{"formula": "rhombohedral Hg3Cd2S5", "sg": "R3m", "case": "under uniaxial strain of -1.2% in the [1-100] direction", "xc": "PET-MAD-S 1.6 (machine-learned potential)", "volume [Å³ per atom]": 25.8}
{"formula": "SrLu2HfO6", "sg": "R-3", "case": "+2% biaxial strain in the (0001) plane, other dimensions held", "xc": "HSE", "⟨dNN⟩ [Å]": 2.175, "shortest Sr–X distance (X in the first shell) [Å]": 2.569, "longest Sr–X distance (X = first-shell neighbor) [Å]": 2.569}